Relaxed structures from a DFT study of these cases:
- a Si dangling bond (backed by three Si, a model of the Pb1 centre) with added S near the interface of Si4O5N2 on Si(001)
- a Si dangling bond (backed by three Si, a model of the Pb1 centre) near the interface of Si4O5N2 on Si(001)

They can include metastable forms and reference structures, such as a clean host or a free molecule. Learned potentials proposed many of the starting structures, and made any amorphous part.

A periodic cell (H5N22O54SSi154, charge +3), relaxed in r2SCAN:
236
Lattice="11.5491 0 0 0 11.5491 0 -0.5436 -0.5228 28.8671" pbc="T T T"
O 10.864 7.167 0.134
S 1.543 8.977 0.212
O 0.396 0.037 0.356
O 3.332 11.508 0.37
Si 9.283 3.86 0.543
Si 10.291 11.498 0.493
Si 2.209 3.582 0.639
O 5.285 5.982 0.599
Si 4.772 7.505 0.619
Si 4.975 11.301 0.595
Si 5.203 3.263 0.8
Si 9.44 7.432 0.96
Si 1.867 0.018 1.11
Si 2.524 7.463 1.22
O 5.808 8.116 1.707
Si 9.531 1.827 1.827
Si 9.555 9.588 1.908
Si 5.516 1.465 2.149
Si 5.516 5.184 2.056
Si 1.763 5.485 2.118
Si 9.357 5.526 2.223
Si 5.613 9.68 2.212
Si 1.837 1.953 2.321
Si 1.716 9.553 2.345
Si 7.587 1.742 3.288
Si 11.32 1.883 3.429
Si 7.401 5.596 3.449
Si 7.65 9.678 3.387
Si 3.681 5.527 3.515
Si 11.35 5.563 3.46
Si 11.27 9.464 3.521
Si 3.729 1.726 3.641
Si 3.734 9.496 3.609
Si 7.499 7.627 4.701
Si 7.587 -0.056 4.83
Si 7.501 3.654 4.772
Si 11.347 7.508 4.828
Si 11.348 11.456 4.797
Si 3.716 3.67 4.949
Si 11.361 3.71 4.896
Si 3.694 7.496 4.857
Si 3.622 11.383 4.981
Si 9.395 7.541 6.144
Si 9.468 -0.101 6.212
Si 1.747 3.677 6.242
Si 5.651 3.67 6.243
Si 9.407 3.701 6.197
Si 1.737 7.531 6.18
Si 5.636 7.566 6.173
Si 1.673 11.413 6.235
Si 5.636 11.397 6.189
Si 1.714 9.464 7.541
Si 9.439 9.48 7.52
Si 5.605 1.745 7.584
Si 1.73 1.764 7.603
Si 9.45 1.792 7.591
Si 1.743 5.625 7.577
Si 5.638 5.637 7.553
Si 9.413 5.638 7.552
Si 5.612 9.479 7.554
Si 3.673 1.742 8.925
Si 7.519 1.739 8.937
Si 3.692 5.634 8.915
Si 7.523 5.635 8.947
Si 11.352 5.633 8.923
Si 3.652 9.492 8.879
Si 7.53 9.488 8.912
Si 11.355 9.481 8.901
Si 11.37 1.765 8.954
Si -0.173 -0.169 10.307
Si 3.656 -0.171 10.294
Si 7.518 -0.165 10.321
Si -0.174 3.69 10.279
Si 3.675 3.677 10.254
Si 7.506 3.676 10.257
Si -0.173 7.582 10.268
Si 3.658 7.588 10.258
Si 7.524 7.58 10.278
Si 9.429 3.629 11.594
Si 1.762 3.656 11.633
Si 5.592 3.677 11.622
Si 9.459 7.606 11.62
Si 5.584 7.655 11.616
Si 1.754 -0.176 11.691
Si 5.566 -0.169 11.669
Si 9.454 -0.166 11.671
Si 1.742 7.564 11.655
Si 9.476 5.603 12.812
Si 5.519 5.683 12.842
Si 1.752 5.59 12.948
Si 5.554 1.761 13.013
Si 9.44 1.75 13.035
Si 1.742 1.752 13.051
Si 1.801 9.459 13.082
Si 5.607 9.517 13.111
Si 9.445 9.49 13.064
Si 7.519 5.761 14.038
Si -0.226 5.431 14.239
Si 3.681 5.67 14.315
Si -0.194 1.699 14.437
Si 7.486 1.709 14.38
Si 3.664 1.804 14.439
Si -0.165 9.418 14.402
Si 3.708 9.458 14.533
Si 7.556 9.619 14.513
Si 7.303 3.845 15.27
Si -0.125 7.355 15.513
Si 7.517 7.54 15.571
Si 3.597 3.799 15.738
Si -0.184 -0.241 15.805
Si 3.726 -0.105 15.819
Si -0.261 3.61 15.814
Si 3.726 7.474 15.872
Si 7.615 -0.024 16.053
Si 9.053 3.845 16.75
Si 5.612 4.439 16.802
Si 9.48 7.07 16.775
Si 5.774 6.796 16.949
Si 1.673 6.878 16.938
Si 1.74 0.169 17.038
H 1.709 1.667 17.022
Si 1.697 4.365 17.078
Si 5.571 -0.047 17.324
N 9.279 5.413 17.395
Si 9.684 -0.047 17.491
O 8.288 2.749 17.763
O 1.348 7.85 18.219
O 5.353 10.098 18.197
O 6.038 3.947 18.336
N 5.641 1.337 18.43
N 9.761 7.619 18.401
O 9.47 10.215 18.445
O 10.233 1.113 18.534
O 1.976 3.686 18.543
O 6.287 6.965 18.493
Si 6.891 2.588 18.615
Si 9.688 5.993 18.947
Si 1.839 -0.066 19.38
O 11.124 5.427 19.437
Si 9.378 8.922 19.421
O 3.406 8.652 19.54
Si 4.419 9.923 19.549
N 3.556 -0.116 19.608
Si 1.798 8.365 19.686
Si 4.532 1.308 19.804
Si 7.126 7.052 19.887
Si 10.861 1.31 20.048
N 1.038 1.472 19.952
Si 1.916 3.023 20.036
N 7.79 8.653 20.004
O 7.401 2.311 20.11
N 8.471 5.908 20.115
N 1.179 9.979 20.057
N 3.476 2.511 20.574
O 1.347 7.086 20.662
O 7.551 -0.309 20.789
Si 0.433 5.688 20.803
O 10.367 9.005 20.752
O 5.405 9.689 20.803
O 10.595 -0.025 20.91
O 10.14 2.493 20.894
H 6.121 6.823 20.924
O 1.315 4.285 20.961
Si 7.009 9.738 21.061
Si 7.045 1.173 21.24
Si -0.113 10.175 21.186
N 5.364 1.149 21.351
Si 9.002 5.632 21.726
N 10.74 5.861 22.015
H 2.899 0.507 22.092
Si 3.873 1.603 22.083
O 8.612 4.146 22.222
Si 9.248 2.665 22.265
O 7.999 1.636 22.458
O 8.08 6.681 22.549
O 7.314 9.268 22.594
O 0.531 10.341 22.674
Si 7.213 7.813 23.301
O 5.621 7.437 23.35
O 10.176 2.454 23.562
O 3.928 2.044 23.654
H 1.375 4.895 23.698
Si 10.952 6.173 23.701
O 10.758 7.761 24.032
Si 0.995 10.869 24.162
H 7.039 4.376 24.288
N 0.863 5.51 24.317
O 3.193 8.074 24.35
O 2.5 -0.083 24.378
O 9.651 5.531 24.452
O 0.035 0.531 24.615
Si 4.685 7.512 24.667
Si 3.561 1.03 24.913
Si 10.485 1.66 24.926
N 7.819 7.741 24.905
N 7.086 4.941 25.125
N 0.853 9.467 25.14
O 4.574 6.021 25.343
Si 8.363 6.073 25.276
Si 10.874 8.741 25.321
O 4.904 0.274 25.419
O 9.771 9.91 25.439
O 9.197 0.932 25.594
Si 2.178 8.5 25.562
N 5.368 8.619 25.805
O 11.027 2.752 25.98
Si 1.345 5.568 25.971
Si 7.053 8.829 26.015
N 7.268 10.552 26.022
O 3.017 1.94 26.146
Si 5.713 5.142 26.121
Si 8.894 11.026 26.228
O 1.813 7.089 26.301
O 2.468 4.478 26.403
Si 5.935 -0.073 26.63
O 2.956 9.421 26.635
O 10.83 7.867 26.685
N 5.087 3.671 26.774
N 8.826 6.113 26.912
Si 3.397 3.288 26.988
N -0.003 5.237 27
Si 4.443 9.114 27.142
O 6.498 1.299 27.296
Si -0.4 3.6 27.332
O 6.253 6.042 27.38
Si 10.413 6.46 27.385
O 7.442 8.373 27.538
O 9.236 11.033 27.83
Si 6.078 2.757 27.892
Si 7.598 6.781 27.904
N 5.1 10.543 27.871
O 0.708 2.838 28.23
O 4.313 7.879 28.18
O 9.877 3.566 28.303
O 7.407 3.472 28.477
N 3.193 3.007 28.731

A periodic cell (H5N22O54SSi154, charge +4, net moment 1 μB), relaxed in r2SCAN:
236
Lattice="11.5491 0 0 0 11.5491 0 -0.5436 -0.5228 28.8671" pbc="T T T"
O 10.859 7.166 0.135
S 1.54 8.966 0.214
O 0.39 0.033 0.359
O 3.328 11.507 0.376
Si 9.277 3.859 0.54
Si 10.285 11.498 0.487
Si 2.205 3.581 0.634
O 5.292 5.976 0.605
Si 4.777 7.498 0.614
Si 4.97 11.304 0.588
Si 5.199 3.257 0.791
Si 9.432 7.429 0.954
Si 1.861 0.017 1.11
Si 2.527 7.452 1.212
O 5.809 8.118 1.701
Si 9.528 1.825 1.829
Si 9.546 9.584 1.909
Si 5.516 5.176 2.059
Si 1.762 5.48 2.123
Si 5.516 1.464 2.153
Si 9.353 5.523 2.223
Si 5.609 9.677 2.216
Si 1.832 1.954 2.323
Si 1.707 9.553 2.342
Si 7.587 1.737 3.291
Si 11.317 1.879 3.43
Si 7.645 9.676 3.391
Si 3.678 5.514 3.518
Si 7.4 5.59 3.452
Si 11.346 5.558 3.46
Si 11.261 9.46 3.519
Si 3.724 1.719 3.639
Si 3.72 9.483 3.603
Si 7.498 7.621 4.704
Si 7.587 -0.061 4.834
Si 7.503 3.648 4.776
Si 11.348 7.503 4.827
Si 11.347 11.449 4.798
Si 11.359 3.706 4.9
Si 3.697 7.484 4.857
Si 3.716 3.659 4.955
Si 3.623 11.369 4.978
Si 9.395 7.537 6.144
Si 9.467 -0.104 6.215
Si 1.746 3.671 6.245
Si 5.652 3.663 6.246
Si 9.408 3.696 6.201
Si 1.737 7.527 6.179
Si 5.635 7.56 6.176
Si 1.671 11.408 6.237
Si 5.634 11.392 6.19
Si 1.727 9.457 7.543
Si 9.446 9.474 7.52
Si 5.607 1.736 7.585
Si 1.734 1.755 7.605
Si 9.453 1.786 7.595
Si 1.75 5.62 7.578
Si 5.641 5.63 7.555
Si 9.418 5.633 7.553
Si 5.617 9.473 7.555
Si 3.676 1.74 8.928
Si 7.519 1.735 8.939
Si 3.698 5.631 8.919
Si 7.526 5.632 8.948
Si 11.357 5.631 8.922
Si 3.663 9.488 8.889
Si 7.534 9.484 8.911
Si 11.36 9.479 8.901
Si 11.371 1.761 8.957
Si -0.162 -0.174 10.309
Si 3.664 -0.172 10.299
Si 7.524 -0.174 10.323
Si -0.162 3.686 10.277
Si 3.681 3.674 10.258
Si 7.511 3.671 10.258
Si -0.156 7.578 10.265
Si 3.674 7.58 10.271
Si 7.537 7.574 10.28
Si 9.436 3.627 11.588
Si 1.769 3.656 11.636
Si 5.6 3.675 11.627
Si 9.472 7.611 11.615
Si 5.608 7.654 11.634
Si 1.76 -0.175 11.695
Si 5.573 -0.167 11.676
Si 9.457 -0.167 11.672
Si 1.755 7.567 11.657
Si 9.497 5.602 12.801
Si 1.767 5.593 12.945
Si 5.528 5.669 12.864
Si 5.558 1.764 13.022
Si 9.449 1.75 13.031
Si 1.748 1.754 13.054
Si 1.81 9.46 13.082
Si 5.617 9.515 13.124
Si 9.457 9.486 13.067
Si 7.562 5.776 14.045
Si -0.209 5.442 14.231
Si 3.684 5.676 14.325
Si -0.194 1.693 14.436
Si 7.497 1.708 14.386
Si 3.665 1.806 14.448
Si -0.153 9.425 14.401
Si 3.708 9.463 14.537
Si 7.566 9.631 14.517
Si 7.278 3.849 15.257
Si -0.119 7.362 15.509
Si 7.52 7.546 15.576
Si 3.587 3.803 15.743
Si -0.181 -0.239 15.811
Si 3.725 -0.103 15.824
Si -0.254 3.617 15.795
Si 3.724 7.48 15.88
Si 7.619 -0.022 16.062
Si 9.065 3.853 16.75
Si 5.598 4.451 16.809
Si 9.493 7.082 16.774
Si 1.67 6.89 16.946
Si 1.74 0.175 17.045
H 1.713 1.674 17.017
Si 5.769 6.806 16.951
Si 1.693 4.378 17.091
Si 5.567 -0.045 17.328
N 9.287 5.417 17.384
Si 9.685 -0.042 17.497
O 8.267 2.761 17.726
O 1.342 7.863 18.221
O 5.353 10.1 18.198
O 6.035 3.953 18.334
N 5.634 1.345 18.421
N 9.759 7.623 18.401
O 9.472 10.217 18.444
O 10.224 1.128 18.532
O 1.97 3.689 18.545
O 6.295 6.972 18.487
Si 6.883 2.589 18.608
Si 9.686 5.999 18.951
Si 1.838 -0.062 19.388
O 11.123 5.431 19.431
Si 9.377 8.927 19.425
O 3.404 8.655 19.537
N 3.556 -0.112 19.604
Si 4.418 9.926 19.551
Si 1.796 8.371 19.692
Si 4.528 1.315 19.803
Si 7.124 7.056 19.89
Si 10.857 1.316 20.049
N 1.035 1.476 19.95
Si 1.912 3.026 20.042
N 7.789 8.656 20.004
O 7.417 2.304 20.09
N 8.467 5.908 20.111
N 1.178 9.984 20.061
N 3.473 2.515 20.573
O 1.344 7.088 20.659
O 7.551 -0.308 20.782
Si 0.43 5.692 20.803
O 10.367 9.008 20.751
O 5.404 9.692 20.805
O 10.588 -0.022 20.901
O 10.142 2.501 20.892
H 6.112 6.823 20.919
O 1.31 4.288 20.96
Si 7.008 9.741 21.064
Si 7.051 1.176 21.232
Si -0.116 10.18 21.188
N 5.369 1.162 21.341
Si 8.998 5.634 21.727
N 10.736 5.864 22.012
H 2.912 0.504 22.089
Si 3.879 1.606 22.084
O 8.607 4.148 22.218
Si 9.249 2.67 22.265
O 8.001 1.64 22.449
O 8.075 6.687 22.541
O 7.313 9.271 22.595
O 0.523 10.349 22.675
O 5.617 7.44 23.346
Si 7.209 7.815 23.3
O 10.176 2.457 23.56
O 3.932 2.044 23.654
H 1.363 4.882 23.703
Si 10.95 6.174 23.7
O 10.756 7.761 24.033
Si 0.99 10.872 24.165
H 7.035 4.373 24.286
N 0.859 5.509 24.317
O 3.188 8.076 24.348
O 2.497 -0.082 24.374
O 9.645 5.531 24.446
O 0.033 0.534 24.621
Si 4.68 7.512 24.663
Si 3.558 1.03 24.911
Si 10.481 1.662 24.926
N 7.816 7.739 24.903
N 7.082 4.939 25.123
N 0.849 9.469 25.141
O 4.57 6.021 25.339
Si 8.359 6.07 25.273
Si 10.871 8.742 25.321
O 4.899 0.272 25.421
O 9.767 9.91 25.437
O 9.191 0.933 25.591
Si 2.173 8.501 25.56
N 5.364 8.617 25.804
O 11.018 2.756 25.98
Si 1.342 5.57 25.97
Si 7.049 8.827 26.013
N 7.265 10.55 26.021
O 3.011 1.938 26.144
Si 5.709 5.142 26.116
Si 8.89 11.027 26.223
O 1.807 7.091 26.3
O 2.464 4.48 26.407
Si 5.933 -0.076 26.627
O 2.95 9.42 26.637
O 10.826 7.87 26.688
N 5.083 3.67 26.772
N 8.822 6.111 26.91
Si 3.392 3.287 26.981
N -0.006 5.239 27.002
Si 4.439 9.111 27.138
O 6.496 1.295 27.296
Si -0.406 3.603 27.33
O 6.246 6.039 27.379
Si 10.408 6.462 27.383
O 7.436 8.371 27.538
O 9.231 11.035 27.828
Si 6.075 2.755 27.883
Si 7.592 6.779 27.898
N 5.096 10.54 27.871
O 0.702 2.838 28.23
O 4.309 7.877 28.179
O 9.874 3.566 28.307
O 7.401 3.47 28.479
N 3.19 3.004 28.731

A periodic cell (H5N22O54SSi154, charge -1), relaxed in r2SCAN:
236
Lattice="11.5491 0 0 0 11.5491 0 -0.5436 -0.5228 28.8671" pbc="T T T"
O 10.858 7.167 0.092
O 0.307 0.093 0.433
O 3.372 11.336 0.359
Si 10.239 11.468 0.535
Si 9.287 3.831 0.576
O 5.084 6.066 0.595
Si 2.197 3.523 0.679
Si 4.524 7.588 0.676
Si 4.986 11.261 0.65
Si 5.201 3.301 0.83
Si 9.464 7.425 0.979
Si 1.822 11.108 0.998
Si 2.249 7.803 1.147
O 5.56 8.096 1.838
Si 9.511 1.805 1.852
Si 1.753 5.602 1.94
Si 5.442 5.272 2.026
Si 9.611 9.565 1.952
Si 5.498 1.482 2.154
Si 1.869 1.7 2.163
Si 9.369 5.517 2.231
Si 5.579 9.678 2.314
Si 1.902 9.512 2.658
Si 7.57 1.751 3.301
Si 11.393 1.858 3.372
Si 7.374 5.619 3.412
Si 11.406 5.573 3.414
Si 7.668 9.65 3.394
Si 3.609 5.612 3.472
Si 3.681 1.75 3.617
Si 11.341 9.474 3.583
Si 3.817 9.631 3.884
Si 7.509 7.615 4.716
Si 7.6 -0.058 4.829
Si 11.357 -0.063 4.802
Si 7.487 3.678 4.754
Si 11.384 3.7 4.831
Si 11.35 7.494 4.83
Si 3.686 3.723 4.887
Si 3.721 7.525 4.9
Si 3.698 -0.012 5.122
Si 9.483 -0.08 6.216
Si 1.743 3.699 6.225
Si 5.626 3.706 6.217
Si 9.425 3.717 6.158
Si 1.741 7.546 6.191
Si 9.409 7.532 6.157
Si 5.657 7.557 6.208
Si 1.68 -0.093 6.256
Si 5.703 -0.081 6.272
Si 1.714 9.491 7.535
Si 9.448 9.491 7.517
Si 1.729 1.801 7.614
Si 5.648 1.812 7.62
Si 9.455 1.82 7.585
Si 1.75 5.638 7.579
Si 5.66 5.637 7.579
Si 9.423 5.631 7.557
Si 5.626 9.496 7.563
Si 3.685 1.769 8.926
Si 3.7 5.643 8.925
Si 11.362 5.641 8.934
Si 3.652 9.506 8.875
Si 7.545 9.5 8.921
Si 11.363 9.497 8.907
Si 7.549 1.794 8.971
Si 11.371 1.798 8.964
Si 7.543 5.633 8.972
Si 3.661 -0.156 10.286
Si -0.171 -0.148 10.314
Si 7.527 -0.144 10.326
Si -0.169 3.708 10.307
Si 3.689 3.688 10.272
Si 7.533 3.7 10.312
Si -0.169 7.598 10.278
Si 3.662 7.607 10.26
Si 7.538 7.592 10.291
Si 1.776 3.666 11.647
Si 5.599 3.693 11.646
Si 9.45 3.655 11.64
Si 9.469 7.615 11.638
Si 5.585 7.667 11.616
Si 1.766 -0.163 11.691
Si 5.566 -0.153 11.666
Si 9.46 -0.145 11.688
Si 1.75 7.568 11.662
Si 9.487 5.625 12.858
Si 5.538 5.704 12.859
Si 5.562 1.761 13.026
Si 1.757 5.594 12.971
Si 1.747 1.76 13.068
Si 9.447 1.765 13.068
Si 1.804 9.47 13.086
Si 5.615 9.53 13.116
Si 9.451 9.503 13.082
Si 7.517 5.778 14.052
Si -0.21 5.441 14.262
Si 3.694 5.677 14.318
Si 7.479 1.722 14.389
Si 3.673 1.811 14.446
Si -0.152 9.422 14.407
Si -0.182 1.708 14.452
Si 3.712 9.461 14.534
Si 7.555 9.628 14.52
Si 7.323 3.856 15.29
Si -0.126 7.365 15.538
Si 7.525 7.553 15.599
Si -0.188 -0.239 15.821
Si 3.731 -0.102 15.827
Si -0.266 3.611 15.846
Si 3.609 3.808 15.753
Si 3.73 7.475 15.883
Si 7.617 -0.017 16.068
Si 9.059 3.85 16.753
Si 5.62 4.441 16.807
Si 9.481 7.08 16.779
Si 1.681 6.872 16.936
Si 1.743 0.165 17.038
Si 5.774 6.795 16.952
H 1.727 1.663 17.057
Si 1.702 4.362 17.076
Si 5.574 -0.05 17.322
N 9.271 5.423 17.408
Si 9.674 -0.05 17.488
O 8.297 2.755 17.792
O 1.36 7.835 18.238
O 5.356 10.098 18.218
N 5.642 1.333 18.444
O 6.035 3.945 18.355
N 9.766 7.619 18.422
O 10.232 1.102 18.549
O 6.271 6.965 18.513
O 9.465 10.218 18.466
Si 6.894 2.589 18.619
O 1.99 3.685 18.554
Si 9.686 5.989 18.946
Si 1.837 -0.073 19.372
O 11.121 5.415 19.439
Si 9.379 8.92 19.429
N 3.554 -0.123 19.625
O 3.407 8.647 19.572
Si 4.42 9.921 19.561
Si 1.797 8.356 19.697
Si 4.533 1.302 19.81
Si 7.126 7.042 19.891
N 1.038 1.468 19.961
Si 1.919 3.018 20.037
N 7.79 8.645 20.018
Si 10.861 1.303 20.053
O 7.394 2.304 20.122
N 8.468 5.895 20.12
N 1.177 9.971 20.063
N 3.476 2.502 20.589
O 1.344 7.075 20.68
O 7.55 -0.321 20.809
Si 0.423 5.674 20.804
O 10.364 9.007 20.766
O 5.405 9.684 20.82
O 10.6 -0.027 20.926
O 10.138 2.482 20.906
H 6.128 6.815 20.935
O 1.318 4.281 20.962
Si 7.01 9.723 21.077
Si 7.041 1.165 21.247
Si -0.108 10.17 21.196
N 5.361 1.136 21.36
Si 8.997 5.62 21.73
N 10.73 5.846 22.007
H 2.894 0.488 22.095
Si 3.869 1.582 22.095
O 8.617 4.132 22.237
Si 9.252 2.649 22.282
O 7.992 1.628 22.466
O 8.065 6.662 22.55
O 7.314 9.248 22.606
O 0.548 10.341 22.675
Si 7.21 7.794 23.323
O 5.617 7.426 23.366
O 10.175 2.409 23.571
O 3.935 2.013 23.663
H 1.595 5.444 23.669
Si 10.934 6.21 23.689
O 10.706 7.826 23.861
Si 1.007 10.837 24.181
H 6.996 4.4 24.266
N 0.833 5.548 24.33
O 2.506 -0.103 24.384
O 3.188 8.035 24.353
O 9.657 5.562 24.466
O 0.038 0.496 24.628
Si 4.684 7.492 24.695
Si 3.57 1.006 24.94
Si 10.483 1.621 24.948
N 7.822 7.723 24.917
N 7.074 4.926 25.125
N 0.849 9.41 25.116
Si 10.848 8.708 25.23
O 4.577 5.988 25.335
Si 8.35 6.052 25.305
O 4.916 0.251 25.428
O 9.777 9.892 25.442
O 9.191 0.888 25.592
Si 2.181 8.465 25.593
N 5.368 8.586 25.831
O 11.004 2.717 25.993
Si 1.336 5.541 25.994
Si 7.046 8.803 26.039
N 7.263 10.525 26.019
Si 5.703 5.114 26.145
O 3.017 1.916 26.153
O 1.886 7.034 26.31
Si 8.887 10.989 26.255
O 2.462 4.436 26.372
O 10.765 7.677 26.447
O 2.996 9.45 26.567
Si 5.94 -0.091 26.663
N 5.082 3.643 26.779
N 8.788 6.04 26.939
Si 3.385 3.266 27.022
N -0.014 5.179 26.992
Si 4.444 9.121 27.173
O 6.5 1.294 27.296
Si -0.382 3.542 27.364
O 6.233 6.019 27.396
Si 10.391 6.395 27.361
O 7.46 8.335 27.543
O 9.19 10.997 27.848
Si 6.078 2.748 27.925
Si 7.582 6.742 27.945
N 5.128 10.534 27.893
O 0.751 2.78 28.201
O 4.326 7.918 28.225
O 9.903 3.522 28.341
O 7.433 3.454 28.461
S 0.859 8.657 28.619
N 3.194 2.988 28.738

A periodic cell (H5N22O54SSi154, net moment 1 μB), relaxed in r2SCAN:
236
Lattice="11.5491 0 0 0 11.5491 0 -0.5436 -0.5228 28.8671" pbc="T T T"
O 10.845 7.139 0.133
S 1.495 8.971 0.098
O 0.391 0.049 0.359
O 3.326 11.484 0.365
Si 10.299 11.479 0.512
Si 9.283 3.843 0.568
O 5.282 6.008 0.603
Si 4.958 11.285 0.63
Si 2.199 3.559 0.659
Si 4.688 7.507 0.661
Si 5.203 3.278 0.826
Si 9.437 7.423 0.984
Si 1.859 11.49 1.146
Si 2.452 7.502 1.243
Si 9.532 1.812 1.834
O 5.714 8.11 1.77
Si 9.581 9.579 1.922
Si 5.505 5.208 2.06
Si 1.751 5.472 2.052
Si 5.508 1.467 2.153
Si 9.352 5.513 2.235
Si 1.852 1.91 2.298
Si 1.782 9.502 2.336
Si 5.578 9.685 2.26
Si 7.584 1.743 3.295
Si 11.341 1.881 3.423
Si 11.368 5.557 3.446
Si 7.651 9.675 3.379
Si 3.652 5.556 3.494
Si 7.392 5.602 3.457
Si 11.331 9.457 3.508
Si 3.725 1.749 3.652
Si 3.712 9.576 3.686
Si 7.501 7.631 4.703
Si 7.598 -0.059 4.827
Si 7.499 3.657 4.774
Si 3.688 7.525 4.84
Si 11.353 7.505 4.811
Si 11.369 11.455 4.776
Si 3.716 3.702 4.934
Si 11.365 3.708 4.883
Si 3.658 11.447 5.033
Si 9.406 7.543 6.14
Si 9.49 -0.098 6.2
Si 1.75 3.691 6.239
Si 5.647 3.687 6.245
Si 9.414 3.707 6.195
Si 1.738 7.539 6.175
Si 5.629 7.574 6.168
Si 1.681 11.434 6.239
Si 5.666 11.429 6.221
Si 1.711 9.479 7.528
Si 9.447 9.486 7.516
Si 1.732 1.78 7.605
Si 5.627 1.767 7.601
Si 9.46 1.794 7.587
Si 1.747 5.638 7.576
Si 9.417 5.644 7.553
Si 5.646 5.651 7.557
Si 5.615 9.488 7.552
Si 3.68 1.755 8.925
Si 3.696 5.644 8.919
Si 11.357 5.641 8.929
Si 3.647 9.501 8.871
Si 7.537 9.495 8.911
Si 11.363 9.489 8.904
Si 7.537 1.762 8.953
Si 11.375 1.782 8.961
Si 7.53 5.646 8.957
Si -0.171 -0.159 10.315
Si 3.657 -0.165 10.287
Si 7.522 -0.157 10.326
Si -0.171 3.701 10.294
Si 3.685 3.683 10.26
Si 7.52 3.69 10.278
Si -0.171 7.594 10.278
Si 3.659 7.604 10.259
Si 7.531 7.593 10.289
Si 9.438 3.649 11.617
Si 1.772 3.664 11.638
Si 5.596 3.69 11.632
Si 9.464 7.613 11.634
Si 5.581 7.667 11.616
Si 1.764 -0.168 11.693
Si 5.562 -0.158 11.667
Si 9.457 -0.153 11.685
Si 1.747 7.566 11.662
Si 9.481 5.617 12.844
Si 5.535 5.699 12.852
Si 5.56 1.761 13.02
Si 1.754 5.591 12.967
Si 1.745 1.76 13.063
Si 9.442 1.764 13.057
Si 1.802 9.466 13.088
Si 5.612 9.527 13.118
Si 9.449 9.499 13.082
Si 7.515 5.775 14.046
Si -0.215 5.438 14.253
Si 3.692 5.675 14.315
Si -0.186 1.71 14.444
Si 7.478 1.724 14.384
Si 3.671 1.814 14.442
Si -0.154 9.422 14.407
Si 3.71 9.462 14.536
Si 7.554 9.627 14.521
Si 7.324 3.857 15.289
Si -0.129 7.363 15.532
Si 7.525 7.549 15.594
Si -0.189 -0.235 15.817
Si 3.73 -0.098 15.825
Si -0.268 3.612 15.842
Si 3.607 3.808 15.753
Si 3.729 7.474 15.88
Si 7.617 -0.014 16.065
Si 9.06 3.853 16.753
Si 5.619 4.442 16.805
Si 9.481 7.08 16.778
Si 5.774 6.796 16.95
Si 1.679 6.876 16.934
Si 1.742 0.172 17.035
H 1.726 1.67 17.052
Si 1.699 4.367 17.075
Si 5.574 -0.044 17.321
N 9.277 5.424 17.412
Si 9.675 -0.044 17.486
O 8.297 2.756 17.789
O 1.359 7.842 18.234
O 5.355 10.105 18.215
N 5.644 1.338 18.444
O 6.036 3.95 18.353
N 9.767 7.625 18.419
O 10.233 1.108 18.547
O 6.274 6.97 18.509
O 9.468 10.225 18.465
Si 6.895 2.595 18.618
O 1.98 3.699 18.558
Si 9.691 5.997 18.948
Si 1.837 -0.064 19.371
Si 9.38 8.927 19.426
O 11.123 5.426 19.453
N 3.553 -0.114 19.625
O 3.407 8.656 19.567
Si 4.42 9.929 19.558
Si 1.797 8.365 19.693
Si 4.533 1.31 19.808
Si 7.127 7.052 19.888
N 1.037 1.476 19.961
Si 1.916 3.027 20.039
N 7.791 8.655 20.016
Si 10.86 1.31 20.05
O 7.394 2.315 20.123
N 8.473 5.91 20.123
N 1.177 9.98 20.064
N 3.474 2.511 20.587
O 1.345 7.088 20.68
O 7.551 -0.31 20.807
Si 0.432 5.688 20.813
O 10.362 9.014 20.768
O 5.404 9.694 20.817
O 10.601 -0.017 20.929
O 10.139 2.491 20.904
H 6.131 6.825 20.935
O 1.317 4.286 20.977
Si 7.009 9.735 21.071
Si 7.04 1.175 21.246
Si -0.11 10.178 21.194
N 5.36 1.146 21.361
Si 8.998 5.632 21.731
N 10.735 5.854 22.022
H 2.894 0.499 22.099
Si 3.868 1.594 22.09
O 8.611 4.144 22.231
Si 9.245 2.662 22.273
O 7.992 1.638 22.467
O 8.075 6.678 22.558
O 7.312 9.263 22.605
O 0.535 10.34 22.683
Si 7.21 7.809 23.316
O 5.617 7.438 23.363
O 10.169 2.441 23.57
O 3.925 2.031 23.662
H 1.34 4.864 23.707
Si 10.945 6.175 23.706
O 10.758 7.771 23.997
Si 0.992 10.861 24.178
H 7.027 4.382 24.275
N 0.85 5.502 24.322
O 2.496 -0.088 24.389
O 3.191 8.068 24.355
O 9.643 5.541 24.459
O 0.031 0.525 24.623
Si 4.681 7.505 24.686
Si 3.562 1.022 24.931
Si 10.473 1.648 24.941
N 7.816 7.735 24.917
N 7.075 4.935 25.12
N 0.847 9.454 25.147
O 4.569 6.005 25.338
Si 8.352 6.064 25.295
Si 10.863 8.728 25.31
O 4.904 0.26 25.427
O 9.766 9.903 25.435
O 9.185 0.911 25.592
Si 2.175 8.488 25.575
N 5.361 8.602 25.828
O 11.001 2.744 25.99
Si 1.337 5.549 25.981
Si 7.044 8.815 26.037
N 7.26 10.538 26.036
Si 5.705 5.126 26.128
O 3.016 1.933 26.154
Si 8.887 11.008 26.247
O 1.809 7.071 26.288
O 2.466 4.459 26.387
O 10.795 7.814 26.634
O 2.962 9.414 26.629
Si 5.923 -0.088 26.657
N 5.084 3.658 26.778
N 8.81 6.083 26.926
Si 3.391 3.28 27.015
N -0.008 5.214 27.004
Si 4.437 9.1 27.176
O 6.484 1.292 27.303
Si -0.393 3.575 27.356
O 6.247 6.036 27.369
Si 10.402 6.431 27.393
O 7.448 8.353 27.548
O 9.236 11.016 27.837
Si 6.075 2.753 27.916
Si 7.589 6.759 27.93
N 5.095 10.532 27.888
O 0.736 2.803 28.205
O 4.317 7.873 28.208
O 9.897 3.548 28.337
O 7.428 3.455 28.458
N 3.195 3.008 28.741
